Calculated properties

the gas-phase addition MoOF4 + H2O → Mo(OH)2F4 | transition-state theory with Eckart tunneling on CCSD(T)//ωB97X-D3(BJ) (remark: not checked against measurements; may be far slower at low pressure; its basis overbinds saddles with such heavy atoms, so the barrier is probably too low) | log₁₀ of the second-order rate constant (cm³ molecule⁻¹ s⁻¹) in the infinite-pressure limit at 100 °C: -29.6 | log₁₀ of the second-order rate constant (cm³ molecule⁻¹ s⁻¹) in the infinite-pressure limit at 200 °C: -26.2 | log₁₀ of the second-order rate constant (cm³ molecule⁻¹ s⁻¹) in the infinite-pressure limit at 300 °C: -23.9 | log₁₀ of the second-order rate constant (cm³ molecule⁻¹ s⁻¹) in the infinite-pressure limit at 400 °C: -22.3
dissociative electron attachment to gas-phase ReO3 yielding ReO2⁻ + O | r2SCAN-D4//ωB97X-D3(BJ) (remark: not checked against measurements) | thermochemical onset at 0 K: 4.54 eV
oxygen vacancy (V_O) in the vicinity of the Si4O5N2/Si(001) interface, 4.7 Å into the amorphous Si4O5N2 from interface 1, total charge 0, reaction: among the atoms of Si-Si + a free H atom, a step that forms Si-H | r²SCAN (remark: one path at one site in one model; the start was held apart, and is no minimum; not checked against measurements) | energy of reaction (final minus initial state): -3.01 eV
reaction Ni(CH3N(CH2)CH2CH(CH3)O)(dmap)* → Ni(dmap)* + CH3N(CH2)CH2CH(CH3)O* on Ni-terminated δ-Ni2Si(100) (axes b < a < c), dmap: 1-dimethylamino-2-propoxide | harmonic transition-state theory on optB88-vdW//rev-vdW-DF2 (remark: the same calculation in rev-vdW-DF2 missed its lab check on barriers; the saddle has no imaginary mode on a rigid slab) | log10 k_f(200 °C) in s⁻¹: 5.4 | log10 k_f(300 °C) in s⁻¹: 6.8 | log10 k_f(400 °C) in s⁻¹: 7.8 | base-10 logarithm of the per-site reverse rate constant in s⁻¹ at 300 °C and unit coverages: -2.0
single Mo adatom on one-layer MoS2, adsorption only, no surface reaction | HSE06+D3(BJ)//r2SCAN+rVV10 (remark: the same calculation in r2SCAN+rVV10 missed its lab check) | adatom binding energy E_b, free-atom reference (positive = bound): 1.47 eV
w-CoO(0001) with a bridging OH density of 5.7 × 10¹⁴ cm⁻² (Co native oxide model), reaction HfCp(OMe)3 → Hf(C5H5)(OMe)2* + OMe* (HfCp(OMe)3 = (cyclopentadienyl)trimethoxohafnium), 1.40 nm² supercell, gas pressure 10 Pa | transition-state theory on optB88-vdW//r2SCAN+rVV10 (remark: r2SCAN+rVV10 missed its lab check on sticking probabilities; includes a rearrangement of the surface; other bonds change too; the saddle may be that of another motion; this method nearly closes the oxide's gap; with estimated vibrations) | log k (base 10, k in s⁻¹) for the surface reaction from the adsorbed state at 250 °C: 10.9
AlN(10-10), with one NH2 on each top Al and one H on each top N, after adsorbing 2.2 HCl per nm², reaction HCl(g) → HCl(surface, split or whole), simulation cell with a 0.93 nm² cross-section parallel to the surface | RPBE//r2SCAN+rVV10 (remark: not checked against measurements) | integral reaction energy at this coverage, averaged from zero coverage: -1.07 eV | average reaction energy from 1.1 per nm² to this coverage: -1.05 eV
rs-Ga0.75Sc0.25N doped with 12.5% O (anion-site basis) and containing 4.17% compensating cation vacancies (cation-site basis), cell and ions relaxed to zero stress, single Ga34Sc12N42O6 SQS cell | r²SCAN (remark: not checked against measurements) | a: 4.301 Å
solid Ta(C5Me5)(C7H7) (C7H7 has SMILES C1=CC=C[CH-]C=C1), molecular crystal, space group Pnma, 4 formula units per primitive cell, an ordered model of a disordered crystal | r2SCAN+rVV10//rev-vdW-DF2 (remark: the same calculation in rev-vdW-DF2 missed its lab check on differences between like compounds) | static-lattice sublimation energy: 120.4 kJ mol⁻¹ | heat of sublimation at 298 K (approximated as static energy − 2RT): 115.4 kJ mol⁻¹
monoclinic Ga2O3, F–vacancy defect pair (F(O)–Va(Ga)), charge -1, spin 1/2, on the Ga site with 4 O at a mean 1.84 Å and the O site with 3 Ga at a mean 1.91 Å, about Cs symmetry, nucleus: Ga with 6 O at 1.96 to 2.04 Å, part of the defect, 3.71 Å from the atom with the most spin | r2SCAN on HSE06 geometries (remark: the isotropic part lacks core polarization; in a test radical the isotropic part was over 25% off the all-electron value) | isotropic hyperfine parameter a(⁶⁹Ga): -4.77 MHz | axial hyperfine coupling constant b of ⁶⁹Ga (with A∥ = a + 2b): 0.38 MHz
the gas-phase dissociative electron attachment e⁻ + GaH2(OtBu) → GaH(OtBu) + H⁻ | CCSD(T)//ωB97X-D3(BJ) (remark: not checked against measurements) | thermochemical onset at 0 K: 2.66 eV
gas-phase DEA reaction RuS2 + e⁻ → RuS + S⁻ | PBE0-D3(BJ)//ωB97X-D3(BJ) (remark: not checked against measurements; a ground state's spin is unsure) | thermochemical onset at 0 K: 1.47 eV
amorphous oxide with a metal composition of In:Ga:Zn = 2:1:1, In atom (bonded to 6 O; 2.63 Å from the defect) at interstitial H (charge -1; as a hydroxyl; nearest metals In at 2.6 Å, Zn at 2.6 Å, In at 2.6 Å, In at 2.6 Å and Zn at 2.7 Å) | HSE06 on r2SCAN geometries (remark: such values missed their lab check, which had only other elements; a learned potential made the glass; it may ionize in a larger cell; metals trap two of the electrons, and in HSE06 such forms are almost never as stable as charge +1) | indium-115 quadrupolar coupling C_Q: -234 MHz
clean TiN(100) surface, C atom (in C9H24HfN3; bonded to 2 H, N and C; one of 3 alike) of the adsorbed product of the step Hf(NEtMe)4 → Hf(NEtMe)3* + NEtMe*, θ = 0.86 nm⁻² | PBEsol ΔSCF on r2SCAN+rVV10 geometries (remark: its lab check passed, but had no case like this; the product may have lower forms; the hole is probably overscreened in this small cell) | E_B(C 1s) (E_F = 0, calibrated to one experimental line): 286.56 eV
InGaZnO4 (indium gallium zinc oxide) [P2/m], W–vacancy defect pair (W(In)–Va(In)), Ga and Zn ordered in rows, charge +1, spin 1/2, on the In site with 6 O at a mean 2.19 Å and the In site with 6 O at a mean 2.19 Å, about C1 symmetry, nucleus: In with 6 O at 2.12 to 2.25 Å, 2.22 Å from the atom with the most spin | DD-PBE0 on HSE06 geometries | ¹¹⁵In nuclear quadrupole coupling constant: 161 MHz | spin-up minus spin-down electron count in the atom's Voronoi cell: -0.005 electrons
the aqueous cleavage of the Si-O bond of Si(OH)3-OSi(OH)3 (a cluster model of SiO2) by OH⁻, no further explicit waters, etchant at 1 mol/L, associative path | ωB97M-V/SMD//B3LYP-D4 (remark: this method missed its lab check; with so few waters the separated reactants lie too high, so the etchant seems too reactive) | Gibbs energy of activation at 25 °C taken as the largest increase from the reactants or any preceding minimum: 38.5 kJ mol⁻¹ | log10 of the Eyring rate constant per bond (s⁻¹) at 25 °C and 1 M etchant: 6.1
an extra N atom in amorphous Ta2N, mean over cells, without zero-point energy | r²SCAN (remark: not checked against measurements; a learned potential made the glass) | dissolution energy per atom from gaseous N2 at the most stable site: -2.45 eV
zinc-blende Ge0.5Si0.5 [F-43m], Zn at an interstitial site | r²SCAN (remark: a lower state may be missing) | number of unpaired electrons in the +2 charge state: 0.0 | number of unpaired electrons in the +1 charge state: 1 | number of unpaired electrons in the 0 charge state: 0.0
a free-standing (100) film of 6 cation layers cut from polar orthorhombic (Pca21) Hf0.5Zr0.5O2, polar axis c, Hf and Zr in alternate planes, in-plane lattice relaxed, with areas as cut, bare, faces named by its polarization as cut | one-shot HSE06 on r2SCAN+rVV10 orbitals and geometries (remark: not checked against measurements; the film left that phase as it relaxed, and what it became depends on the search) | surface excess energy per unit area relative to the parent crystal, averaged over both sides: 1.030 J/m^2 | E_rel (reference: bulk monoclinic P21/c): 339.3 meV per cation
magnesium–silicon neutral-atom pair in isolation, collision: head-on, energy: CM frame, electronic state: lowest found | scalar-relativistic ωB97M-V (remark: not checked against measurements) | closest-approach distance at 1000 eV: 0.366 Å | closest-approach distance at 3000 eV: 0.2251 Å
cleavage of the Ga–P bond by HBr in water for the GaCl2(H2O)-PH2 cluster model of GaP, pathway with the new ligand coordinating to the metal first, 3 additional explicit waters, preformed etchant complex at 1 mol/L | r2SCAN-D4/SMD//B3LYP-D4 (remark: this method missed its lab check; includes the metal's uptake of water; the metal may hold too few waters) | Gibbs energy change ΔG for forming the prereaction complex from the separated reactants at 25 °C: 10.2 kJ mol⁻¹ | free energy of activation for step 1 (hydrogen transfer) relative to the separate reactants at 25 °C: 26.2 kJ mol⁻¹ | Gibbs energy of the first intermediate relative to the separated reactants (with the bond whole and no new group other than water on the metal, 25 °C): 5.0 kJ/mol | free energy of the second transition state (formation of the Ga–Br bond) relative to the isolated reactants at 25 °C: 15.5 kJ mol⁻¹ | ΔG(IM2) relative to isolated reactants (bond unbroken, new metal-bound group other than H₂O, T = 25 °C): -7.4 kJ mol⁻¹ | ΔG(separated reactants → product complex) at 25 °C: -23.5 kJ mol⁻¹
D8m Mo5Si3, (111) surface orientation, [10-1] transport direction, no grain boundaries, purely diffuse surface scattering | r2SCAN + a Boltzmann size-effect model (remark: not checked against measurements; its bulk resistivity comes from a calculation that missed its lab check) | film resistivity ρ at t = 5 nm, T = 295 K: 57.3 μΩ·cm | film resistivity ρ at t = 10 nm, T = 295 K: 49.0 μΩ·cm | film resistivity ρ at t = 20 nm, T = 295 K: 45.0 μΩ·cm
the reaction Ru(MeCp)2(g) + 32/3 H2(g) → Ru(s) + 19/6 C2H4(g) + 17/3 CH4(g) | ωB97M-V with measured sublimation enthalpies (remark: this method missed its lab check) | enthalpy change of the reaction at 298 K: -4.85 eV
Pd2Si (palladium silicide) [P-62m], self-supporting film (orientation (0001), thickness 0.19 nm), 1 atomic layer, both faces Pd/Si-terminated and cut 1.75 Å above the next Pd/Si layer | RPBE on rescaled r2SCAN geometries (remark: this method missed its lab check on elements' work functions) | workfunction ϕ: 4.63 eV